crystal  case  method  remark  reverse barrier referenced to the products adsorbed separately [eV]
MoBr4(a) → MoBr3(a) + Br(a) on the Mo(110) surface with a preadsorbed nitrogen density of 8.0 atoms/nm²  1.12 nm² cell  r2SCAN+rVV10//rev-vdW-DF2  the same calculation in rev-vdW-DF2 missed its lab check on clean surfaces' barriers; an adsorbed state may be short-lived; the saddle has no imaginary mode on a rigid slab; the layer rearranges into a higher form than its reference, and a lower one may exist  0.78
reaction Ru(cyclo[CH2CHCHCHCHCH])* → Ru* + cyclo[CH2CHCHCHCHCH]* on Ru(0001) precovered with 9.8 O per nm²  1.02 nm² cell  rev-vdW-DF2  this method missed its lab check on clean surfaces' barriers; the layer rearranges into a higher form than its reference, and a lower one may exist; an adsorbed state may be short-lived; the barrier may be too high, as the path starts above the reactants' lowest state; DFT didn't follow the whole path  1.89
HCl* → Cl* + H* on CO-precovered Rh(111) (7.9 CO/nm²)  1.01 nm² cell  RPBE//rev-vdW-DF2  -  0.93